DFT results

Compound, Symmetry, Functional, Remark, Density of states within about 0.4 eV of the Fermi energy [states/eV per atom], Maximum local spin moment [Bohr magnetons]
CuCrTe2, Cm, DFT-PBEsol, not the ground state, 0.349, 2.736